DFT results

## cyclo-C(CH2CH3)CH2CHCHCHCH adsorbed on Ru(10-11)
rev-vdW-DF2 results
shortest C–Ru bond length between adsorbate and surface: 2.12 Å
length of the longest C-C bond within the adsorbed species: 1.52 Å